Simulation summary

At the r²SCAN level, the indium aluminum fluoride In3Al2F9 [R-3c] shows a mean Bader basin volume (In) of 27.9 Å³, a mean Bader basin volume (Al) of 3.1 Å³ and a mean Bader basin volume (F) of 14.7 Å³.
According to r²SCAN, YZr2Cu9 [R-3m] has a nearest neighbours (Cu–Cu) of 2.49 Å, a nearest neighbours (Y–Cu) of 2.89 Å and a nearest neighbours (Zr–Cu) of 2.91 Å.
According to r²SCAN, Ti4Sn(PO4)6 [R-3] has an electron effective mass of 17.00 electron masses.
At the r2SCAN+U level, the palladium chromium tantalum oxide PdCrTaO6 [P42nm] shows a distance to the next valence band of its spin of 0.00 eV.
According to r²SCAN, the uranium cobalt silicide UCo2Si2 [I4/mmm] has a magnetic moment of 0.07 μB per atom.
At the r²SCAN level, the strontium gallium nitride Sr6Ga5N [R-3c] shows a formation energy of -0.59 eV per atom.
At the r²SCAN level, Ba5Pt2Au intermetallic [Cmcm] shows a states at the Fermi level per eV per atom of its element (Ba 5d) of 0.41, a states at the Fermi level per eV per atom of its element (Pt 5d) of 0.032 and a states at the Fermi level per eV per atom of its element (Au 5d) of 0.013.
At the r2SCAN+rVV10 level, the potassium copper uranium selenide KCuUSe3 [Cmcm] shows a magnetisation of 0.15 T.
At the r²SCAN level, NaCmMo2O8 [I-4] shows a nearest neighbours (Mo–O) of 1.78 Å, a nearest neighbours (Cm–O) of 2.43 Å and a nearest neighbours (Na–O) of 2.49 Å.
At the r²SCAN level, LiAu(IO3)4 [P-1] shows a r2SCAN gap without the coupling of 2.06 eV.
According to r²SCAN, Ta5GeSi2 [I4/mcm] has a states at the Fermi level per eV per atom of its element (Ta 5d) of 0.49, a states at the Fermi level per eV per atom of its element (Ge 4s) of 0.007, a states at the Fermi level per eV per atom of its element (Ge 4p) of 0.065 and a states at the Fermi level per eV per atom of its element (Si 3p) of 0.077.
At the r²SCAN level, Hf3Zn2Ga4 intermetallic [C2/m] shows a unscreened plasma energy of free electrons of 3.25 eV, a least unscreened plasma energy over polarisations of 2.57 eV, a lowest plasmon of 16.27 eV, a sunlight absorbed by an opaque piece of 46 %, a daylight through a 10 nm film of 24 % and a width of hyperbolic range of 0.00 eV.